Calculated properties

| Compound | Space group | Theory | Remark | Formation enthalpy [eV per atom] |
|---|---|---|---|---|
| Sr5Pd | P4/mmm | HSE06 | - | -0.19 |
| GaSiGe₂C₃N | No. 6 | LDA | doubtful: it includes the strain energy of another functional's geometry | -0.04 |
| MgAgZn₂S₄ | No. 40 | PBEsol | - | -0.70 |
| FeZn₂InN | No. 123 | HSE06 | not the ground state; doubtful | 0.29 |
| GeTl₂S₄ | No. 12 | PET-MAD-S 1.6 (machine-learned potential) | - | -0.16 |
| Ag₃CuAl₂ | No. 38 | OFR2 | doubtful: it includes the strain energy of another functional's geometry | -0.07 |
| CdZr₂Mo | No. 123 | r²SCAN | - | -0.13 |
| In5P2BiSb2 | R3m | r²SCAN | - | -0.19 |
| BaNbP₂ | No. 166 | PET-OMat-S (machine-learned potential) | - | -0.77 |
| Pt₄In | No. 74 | r²SCAN | - | -0.30 |
| LaPtSbO₆ | No. 149 | LAK | doubtful: it includes the strain energy of another functional's geometry | -2.11 |
| Ba₃LaAg₄ | No. 166 | PBEsol | - | -0.18 |
| Ti3Nb3Pt2 | R32 | r²SCAN | - | -0.64 |
| Cu₂MoTe₄ | No. 121 | rev-vdW-DF2 | - | -0.03 |
| GdAgS₂ | No. 166 | PBEsol | - | -1.32 |
| LaLiIn | P63/mmc | r²SCAN | - | -0.44 |